DFT results

Within MS2, Y3MnAl3Ge2 [No. 189] is found to have a ΔEf of -0.69 eV atom⁻¹. Nb2TiVO8 [No. 44] was studied in hybrid DFT (HSE06) (remark: doubtful: it includes the strain energy of another functional's geometry), where its ΔEf equals -2.83 eV atom⁻¹. Within DFT-PBEsol, Rb2LaOsO6 [Fm-3m] is found to have a ΔEf of -1.96 eV atom⁻¹. FeGa4In [No. 140] was studied in DFT-PBEsol, where its ΔEf equals -0.03 eV atom⁻¹. Within DFT (r2SCAN), HgZnSe2 [No. 8] is found to have a ΔEf of -0.54 eV atom⁻¹. ZrTaNi4Si4 [No. 65] was studied in DFT (r2SCAN), where its ΔEf equals -0.67 eV atom⁻¹. Within DFT (r2SCAN), NaCeSe2 [No. 166] is found to have a ΔEf of -1.98 eV atom⁻¹. Within MACE-MPA-0+D3(BJ) (machine-learned potential), ScAl2B3N6 [No. 8] is found to have a ΔEf of -1.11 eV atom⁻¹. RuCo3Ni3 [R3m] was studied in SevenNet-0 (machine-learned potential), where its ΔEf equals 0.09 eV atom⁻¹. Within hybrid DFT (HSE06), Cd3Mg3Se5Te [No. 8] is found to have a ΔEf of -1.02 eV atom⁻¹. Zr3Pt4As4 [No. 121] was studied in AM05 (remark: doubtful: it includes the strain energy of another functional's geometry), where its ΔEf equals -0.75 eV atom⁻¹. Ti2Ni2GeSi [No. 26] was studied in DFT-PBEsol, where its ΔEf equals -0.84 eV atom⁻¹. CuCd2GaTeS3 [Cm] was studied in PET-OMat-S (machine-learned potential), where its ΔEf equals -0.50 eV atom⁻¹. K2MoOF5 [I4mm] was studied in DFT (r2SCAN), where its ΔEf equals -2.88 eV atom⁻¹. CdIn2SnAs2P2 [No. 42] was studied in PET-OMat-S (machine-learned potential), where its ΔEf equals -0.17 eV atom⁻¹. Within DFT-PBEsol, Cs3Ag3P2 [R-3m] is found to have a ΔEf of -0.33 eV atom⁻¹.